wurtzite Si$_{0.5}$Ge$_{0.5}$ (space group P6$_3$mc) (+2.4% uniaxial deformation along [11$\bar{2}$0], cell otherwise fixed) was studied in PBEsol, where its mean distance to the nearest neighbour equals 2.412 Å, its shortest distance from Si to its first shell of neighbours equals 2.412 Å and its longest distance from Si to its first shell of neighbours equals 2.429 Å.

Within HSE06@PBE, ordered In$_{0.125}$Ga$_{0.875}$P$_{0.625}$As$_{0.375}$ (space group Cm) (-1% [010] uniaxial strain) (remark: doubtful: the k-mesh, or the interpolation on it, may be too coarse) is found to have a calculated smallest direct gap of 1.562 eV.